Compound	Symmetry	System	Method	Remark	Result
first intermediate in the aqueous cleavage of the Si-O bond of Si(OSiH3)(OH)2-OSiH3 (a cluster model of SiO2) by water (helped by H2SO4)	-	3 further explicit waters, etchant at 1 mol/L, its parts already together, associative path; at this point: adduct	ωB97M-V/SMD//B3LYP-D4	-	Wiberg bond order between the central Si and the leaving O 0.56; charge of the central Si in Knizia's intrinsic atomic orbital scheme 1.87 e; IAO-derived partial atomic charge on the O being displaced -0.99 e
diamond cubic Si	Fd-3m	C on Si's site next to interstitial H, charge +1, C3v symmetry, local vibrational mode: the 2nd highest of 4, a bend or wag of H across its bond to C, 2-fold degenerate	r2SCAN meta-GGA	-	harmonic wavenumber ν̃ 874 cm^-1; ω_harm (64-site cell) 883 cm^-1; vibrational frequency in the harmonic approximation with the defect's C labelled as ¹³C rather than ¹²C 870 cm^-1
F atom loss from gas-phase OsOF⁻ to give OsO⁻	-	-	ωB97M-V//ωB97X-D3(BJ)	not checked against measurements	energy change on dissociation at 0 K 6.05 eV
Sc-doped, O-deficient Pca2_1 Hf0.5Zr0.5O2 with Sc on 6.25% of cation sites and O vacancies on 1.56% (charge-compensating) plus 3.12% (uncompensated) of the O sites	-	0 GPa, Hf15Zr15Sc2O61 quasirandom supercell, single configuration, single domain, 1-axis on the long axis, 3-axis on the polarization vector as defined from cubic fluorite	r2SCAN meta-GGA	not checked against measurements	piezoelectric coefficient e33 -1.48 C/m2; piezoelectric coefficient e31 -1.53 C/m2; piezoelectric coefficient e32 -1.45 C/m2; piezoelectric coefficient e15 -0.24 C/m2; piezoelectric coefficient e24 0.62 C/m2
hydroxylated m-HfO2(-111) with 2.3 terminal and 2.3 bridging OH groups per nm²	-	band of the bend of OH bonded to two Hf (the higher in wavenumber of 2 such; 2 modes per cell) at the reacting site before the step O-H* + HfCl4 → O-HfCl3* + HCl, A_cell = 1.3 nm²	rev-vdW-DF2	such values missed their lab check in r2SCAN+rVV10	harmonic freq. (intensity-weighted avg.) 1075 cm^-1
β-Si3N4(0001) termination carrying 6.0 NH2 + 6.0 NH per nm²	-	surface N atom (bonded to H and 2 Si; donating an H bond to N; 1.5 Å below the surface's top heavy atom; one of 9 alike)	PBEsol ΔSCF on r²SCAN+rVV10 geometries	its lab check passed, but had no case like this	N 1s BE (vs. E_vac, one-point calibration to experiment) 401.04 eV; nitrogen 1s core-electron binding energy shift (ΔCEBE) from the same level in the substrate 0.48 eV
hydroxylated m-ZrO2(-111), bridging OH coverage 4.5 nm⁻²	-	reaction O-H* + MoOCl4 → O-MoOCl3* + HCl, slab cell with a surface area of 1.33 nm²	HSE06-D3(BJ)//r²SCAN+rVV10	r2SCAN+rVV10 missed its lab check on barriers; a lower path may exist; includes a rearrangement of the surface	activation barrier from the adsorbed state 0.47 eV
OH-terminated α-cristobalite SiO2(101) bearing 4.9 single Si–OH groups per square nanometer	-	O atom (in BClHO; bonded to H and B; accepting an H bond from O, donating an H bond to O) of the adsorbed product of the step O-BCl2* + H2O → O-BCl(OH)* + HCl (earlier: BCl3 binds at O-H and loses Cl as HCl), coverage = 0.61/nm2	HSE06 ΔSCF on r²SCAN+rVV10 geometries	not checked against measurements; the product may have lower forms	oxygen 1s core-electron binding energy shift (ΔCEBE) from O bonded to 2 H in gaseous H2O -1.12 eV
amorphous phase of In-Ga-Zn-O with 1:3:2 cation stoichiometry	-	O atom (neighbours Ga at 1.82 Å (which has 3 O), In at 2.08 Å (5 O), In at 2.14 Å (6 O); 3.2 Å from the defect) at an O vacancy holding one H (charge 0; as H on metal; the missing O was bonded to 1 In, 1 Ga and 1 Zn; nearest metals Zn at 1.8 Å, Ga at 1.8 Å, In at 2.5 Å, Ga at 3.1 Å and Zn at 3.2 Å)	LAK on r²SCAN geometries	a learned potential made the glass; this form is never the stable one in HSE06	s-orbital spin population in the atom's PAW sphere 0.005 electrons; l = 1 projected spin population in the atom's PAW augmentation sphere 0.048 electrons
AlN(10-10), with one NH2 on each top Al and one H on each top N, after replacing 4.3 NH2 per nm² by F	-	reaction NH2(surface) + 1/2 F2(g) → F(surface) + 1/2 N2(g) + H2(g), A = 0.93 nm² per surface cell	rev-vdW-DF2//r²SCAN+rVV10	not checked against measurements	average reaction energy from zero to this coverage -3.16 eV
Al3Lu	Pm-3m	point defect Al_i	r2SCAN meta-GGA	another form has nearly the same energy	defect relaxation volume (216-site supercell) 24.8 Å³; minimum interatomic distance between the defect atom and Al 2.60 Å
InGaZnO4 (amorphous)	-	O atom (bonded to 2 In, 1 Ga and 1 Zn; 2.96 Å from the defect) at an O vacancy holding one H (charge -1; as H on metal; the missing O was bonded to 1 In, 1 Ga and 1 Zn; nearest metals Ga at 1.8 Å, Zn at 2.1 Å, In at 2.6 Å, Zn at 2.7 Å and Zn at 3.3 Å)	r2SCAN meta-GGA	not checked against measurements; a learned potential made the glass; it may ionize in a larger cell; metals trap two of the electrons, and in HSE06 such forms are almost never as stable as charge +1; includes a lasting rearrangement of the glass; without the cell's charged background, about 0.2 eV higher per unit of positive charge; with the core hole its sign may differ	initial-state ΔBE(O 1s) vs. the O mean in the defect-free film 0.01 eV; initial-state O 1s core-level binding energy shift relative to the same atom in the defect-free structure -0.24 eV
ZnEt2 adsorbed on fluorinated rutile TiO2(110), with 5.2 terminal F and 5.2 bridging F per nm²	-	molecular adsorption, coverage 0.87 nm⁻²	HSE06-D3//r²SCAN+rVV10	not checked against measurements; its spin isn't that in which it was relaxed; the gap nearly closes, so it's sensitive to the cell and method; depends on the slab's thickness; the surface is metastable, as it has a lower form; at best metastable, as a reacted form is lower in r2SCAN+rVV10	adsorption energy, negative when adsorption is favourable -1.03 eV
α-Ga2O3	R-3c	point defect Sb_Ga, neutral defects, 1 × 10²⁰ cm⁻³, directionally averaged	r²SCAN + T-matrix and Boltzmann transport	this method missed its lab check	k_L (T = 300 K, boundary scattering length 20 nm) 5.38 W/m·K; k_L (T = 300 K, boundary scattering length 100 nm) 8.00 W/m·K; k_L (T = 300 K, boundary scattering length 1000 nm) 11.6 W/m·K
ordered Hf0.5Zr0.5O2	Pc	point defect Cu_Hf, polar orthorhombic phase, Hf and Zr in alternate (001) planes, charge -1, spin 1, about C1 symmetry, nucleus: Cu with 5 O at 1.93 to 2.09 Å, part of the defect and with the most spin	r²SCAN on HSE06 geometries	-	net spin within the atom's Voronoi cell 0.962 electrons
bare (110) face of molybdenum	-	reaction Mo(CO)6 → Mo(CO)5* + CO* at a full inhibitor layer of butanoic acid (bound by nPrCOOH → C4H7O* + O* + ½ H2; 3.9 per nm²), less one molecule per cell,, slab cell with a surface area of 1.54 nm²	optB88-vdW//r²SCAN+rVV10	not checked against measurements; a higher saddle may lie on the way; from a constrained structure, not a true saddle	transition-state energy referenced to the reactants at infinite separation -0.52 eV; TS energy on the inhibited surface relative to that on the uninhibited surface, each at its best site 3.79 eV
the gas-phase dissociation MoF2Cl → MoF2 + Cl	-	-	CCSD(T)//ωB97X-D3(BJ)	not checked against measurements	BDE(0 K) 4.12 eV
the aqueous cleavage of the Si-C bond of SiF3-CH3 (a cluster model of a low-k organosilicate) by water	-	4 further explicit waters, in pure water, associative path	PBE0-D3(BJ)/SMD//B3LYP-D4	this method missed its lab check	ΔG of the product complex vs. separated reactants (25 °C) -51.9 kJ/mol
Ta2Be	I4/mcm	-	RPBE + Boltzmann transport	the same calculation in r2SCAN missed its lab check; the mean free path is too short for Boltzmann transport to be reliable	electrical resistivity due to phonon scattering at 295 K, current along a 39.6 uOhm cm; ρ_ph along the c axis at 295 K 24.3 uOhm cm; direction-averaged phonon-limited resistivity at 295 K 32.7 uOhm cm
the aqueous cleavage of the Si-H bond of Si(OSiH3)(SiH3)2-H (a cluster model of silicon's native oxide) by water	-	3 further explicit waters, in pure water, associative path	ωB97M-V/SMD//B3LYP-D4	this method missed its lab check	complexation free energy at 25 °C (reactant complex minus separated reactants) 24.1 kJ/mol; relative Gibbs energy of the intermediate adduct (25 °C, separated reactants taken as zero) 92.8 kJ/mol; relative Gibbs energy of TS2 (Si-H cleavage and H transfer, 25 °C, separated reactants = 0) 93.9 kJ/mol; ΔG of the product complex vs. separated reactants (25 °C) -59.5 kJ/mol
one Mo atom on free-standing monolayer 1H-MoS2 with a 21.8° tilt boundary of pentagons and heptagons, with Mo-Mo bonds	-	-	RPBE on r²SCAN+rVV10 geometries	the same calculation in r2SCAN+rVV10 missed its lab check	binding energy at the most stable site, relative to the free atom (positive = bound) 4.26 eV; relative energy of the permeation transition state (reference: isolated atom) -3.59 eV; lowest-energy-site energy with respect to an adatom on the pristine monolayer -3.44 eV; energy relative to an adatom on the pristine sheet at the transition state for passing through -2.77 eV
Zr-substituted perovskite SrTiO3 (1 Zr on Ti sites per 4 formula units)	-	P1 film in (111) orientation, strained -2% along both in-plane directions	r²SCAN+rVV10	not checked against measurements; for one orientation of the dopants	mean strontium–ligand distance 2.700 Å; minimum first-shell bond length R_min of Sr 2.507 Å; effective number of neighbours coordinating strontium 10.4; largest deviation of Sr from its ideal lattice site 0.12 Å; mean zirconium–ligand distance 2.055 Å; minimum first-shell bond length R_min of Zr 2.044 Å
FeB-type HfSi	Pnma	-	RPBE	not checked against measurements	electron-phonon coupling parameter 0.153; electron–phonon transport coupling parameter λ_tr for current along a 0.152; transport electron-phonon coupling constant λ_tr along b 0.155; transport electron-phonon coupling constant λ_tr along c 0.147; logarithmic average phonon frequency ω_log 19.4 meV
adsorbed NH3 + adsorbed Br → adsorbed NH2 + adsorbed HBr on Al-terminated Al3Ta(110)	-	-	RPBE//rev-vdW-DF2	a lower minimum lies just before the saddle	barrier height from the separately adsorbed reactants 1.47 eV
Pca2₁ HfO2 with La on 3.12% and Ta on 3.12% of the cation sites	-	0 GPa, Hf30LaTaO64 quasirandom supercell, single configuration, single domain, 1-axis on the long axis, 3-axis on the polarization vector as defined from cubic fluorite	DFT-LDA	not checked against measurements	C11 411 GPa; C22 411 GPa; C33 387 GPa; C23 141 GPa; C13 131 GPa; C12 169 GPa
Ru(0001) surface with a 1/4 ML p(2×2) oxygen adlayer in hcp hollow sites	-	C atom (in C2H6N; bonded to 3 H and N; C-N 1.46 Å) of the adsorbed product of the step SiMe3(NMe2) → SiMe3* + NMe2*, coverage = 0.99/nm2	PBEsol ΔSCF on r²SCAN+rVV10 geometries	not checked against measurements; the product may have lower forms	C 1s core-electron binding energy shift (ΔCEBE) from C with 3 H and one N as bonded neighbours in an isolated DMATMS molecule, adsorbate-free work function added -0.56 eV
BP	F-43m	extrinsic SF on (111)	r2SCAN meta-GGA	not checked against measurements	fault energy per unit area 44.9 mJ/m²; unrelaxed fault energy 59.1 mJ/m²
gaseous Ge(NEtMe)2	-	-	PBE0-D3(BJ)	-	dipole moment of the molecule, μ 1.13 D; highest occupied molecular orbital (HOMO) energy -5.83 eV; calculated frontier orbital energy gap 4.84 eV; E_ZPVE 581.0 kJ/mol; entropy at 298 K and standard pressure 460 J/(mol K); harmonic vibrational frequency of the most intense IR band 1024 cm^-1
C	Fd-3m	point defect Ag_C	DD-RSH-CAM	-	free-to-bound emission linewidth at 300 K (hole capture in charge state -1) 0.29 eV
Al	Fm-3m	exchange of a solute Ni atom with a neighboring Al vacancy, jump vector (0, 0.5, 0.5) in fractional coordinates, jump length 2.83 Å	RPBE	not checked against measurements	energy barrier E_b 0.74 eV
bare (100) face of Si0.5Ge0.5 reconstructed into a p(2×2) pattern of tilted dimers	-	one impact of a neutral 50 eV Ar atom, incident at 75° from the normal, on a line that passes 1.98 Å from Ge at the top and 1.95 Å from Si 0.9 Å below the top, slab at 0 K, depths below the host's highest atom, negative above it	r²SCAN molecular dynamics	one trajectory, not a mean	potential energy gain after 156.2 fs 1.04 eV
RuAl	Pm-3m	under hydrostatic tension	RPBE	not checked against measurements; in r2SCAN an instability sets in before the peak	ideal hydrostatic tensile strength (first maximum of the true stress) 31.1 GPa; mean linear engineering strain at peak stress 14 %